| Crystal | Space group | System | Theory | Formation energy [eV] |
|---|---|---|---|---|
| AlF3 | Pm-3m | neutral F vacancy, 32-atom cell, Al-rich | DFT (PBEsol) | 2.1 |